Simulation summary

| Compound | Theory | Remark | Result |
|---|---|---|---|
| cubic CdTe(110) on a tetragonal InGaSb₂(100) [zincblende (110)] substrate, lattice match 3 | r2SCAN+rVV10 | - | work of separation 0.44 J/m²; shortest distance across 2.55 Å; interface dipole -0.03 eV |
| Os(0001) on WSi₂(101) (molybdenum disilicide type) | r2SCAN+rVV10 | this method failed its lab check | work of separation 4.71 J/m²; work of adhesion (at most twice the metal's surface energy) 4.71 J/m²; contact angle 73 degrees |
| cubic Laves phase PrPt₂(110) on a cubic SiGe(110) substrate | r2SCAN+rVV10 | this method failed a lab check: work of separation | work of separation 2.87 J/m² |
| tetragonal BPO₄(100) on a monoclinic BiSe₂(101̄) substrate | r2SCAN+rVV10 | - | work of separation 0.34 J/m²; shortest distance across 2.76 Å; interface dipole 0.11 eV |
| hexagonal Ru(101̄1) on a tetragonal BaCu₂O₂(112) substrate | r2SCAN+rVV10 | this method failed a lab check: work of separation | work of separation 2.33 J/m² |
| I41/amd Sn(110) on Fm-3m HfO2(111) | r2SCAN+rVV10 | this method failed a lab check: work of separation | work of separation 0.42 J/m² |
| tetragonal SrGa₄(112) on a TaN(101̄0) (P6̄m2) substrate | r2SCAN+rVV10 | - | work of separation 1.37 J/m²; shortest distance across 2.03 Å; contact potential -1.64 eV |
| cubic MgAg(100) on a TaN(101̄0) (P6̄m2) substrate | r2SCAN+rVV10 | - | work of separation 1.87 J/m²; shortest distance across 2.13 Å; contact potential -1.98 eV |
| rhombohedral RbDyO₂(0001) on a loellingite FeAs₂(001) substrate | r2SCAN+rVV10 | - | work of separation 0.40 J/m²; shortest distance across 3.54 Å; interface dipole -3.16 eV |
| trigonal Sc₂C(0001) on a rhombohedral NaErS₂(101̄4) substrate | r2SCAN+rVV10 | this method failed a lab check: work of separation | work of separation 1.22 J/m² |
| orthorhombic PtGe₂(110) on a delafossite PtCoO₂(011̄2) substrate | r2SCAN+rVV10 | - | work of separation 1.60 J/m²; shortest distance across 1.96 Å; contact potential -0.50 eV |
| D03 LaMg₃(100) on a tetragonal SrS₂(001) substrate | r2SCAN+rVV10 | this method failed a lab check: work of separation | work of separation 2.56 J/m² |
| bilayer SnO | r2SCAN+rVV10 | - | work of separation 0.475 J/m²; shear stiffness 71.6 GPa/nm; gap between the layers' outermost nuclei 2.491 Å |
| tetragonal CuAl₂(101) on a tetragonal V₃B₂(100) substrate | r2SCAN+rVV10 | - | work of separation 4.07 J/m²; shortest distance across 2.14 Å; contact potential 1.08 eV |
| tetragonal CuAl₂(110) on a monoclinic Nb₂O₅(100) substrate | r2SCAN+rVV10 | this method failed a lab check: work of separation | work of separation 2.06 J/m² |
| Pt(001) on GaPO4(01−12) (berlinite structure) | r2SCAN+rVV10 | this method failed a lab check: a work of adhesion's change between two substrates | work of separation 0.90 J/m²; work of adhesion (at most twice the metal's surface energy) 0.90 J/m²; contact angle 130 degrees |
| Cmc21 MoP2(010) on R-3m KYS2(0001) | r2SCAN+rVV10 | this method failed a lab check: work of separation | work of separation 0.31 J/m² |
| cubic RbH(100) on a tetragonal GeO₂(100) substrate | r2SCAN+rVV10 | - | work of separation 0.34 J/m²; shortest distance across 3.09 Å; interface dipole -2.09 eV |
| cubic Ir(100) on an orthorhombic SrHfO₃(101) substrate | r2SCAN+rVV10 | this method failed a lab check: work of separation | work of separation 1.96 J/m² |
| AgMg(110) on Ni₂Si(101) (Co2Si type) | r2SCAN+rVV10 | - | work of separation 2.51 J/m²; work of adhesion (at most twice the metal's surface energy) 2.18 J/m²; contact angle 0 degrees; spacing 1.88 Å |
| orthorhombic AgCu₂PS₄(010) on a cubic CaTe(100) substrate | r2SCAN+rVV10 | - | work of separation 0.37 J/m²; shortest distance across 2.63 Å; interface dipole 0.45 eV |
| WC-type MoP(101̄1) on a cubic YPt₃(100) substrate | r2SCAN+rVV10 | - | work of separation 4.15 J/m²; shortest distance across 2.31 Å; contact potential -1.10 eV |
| hexagonal PtSb(101̄0) on a tetragonal TiGa₃(001) substrate | r2SCAN+rVV10 | - | work of separation 1.88 J/m²; shortest distance across 2.42 Å; contact potential 0.25 eV |
| cubic LaRh₂(111) on a rhombohedral MgB₉N(0001) substrate | r2SCAN+rVV10 | this method failed a lab check: work of separation | work of separation 3.48 J/m² |